Crystal & Symmetry & System & Method & Theoretical E$_{g}$ (direct) [eV] \\
\hline
LuY$_{2}$La$_{3}$O$_{9}$ & P3m1 & (10$\bar{1}$0) in-plane biaxial strain of -2.25% & HSE & 4.926 \\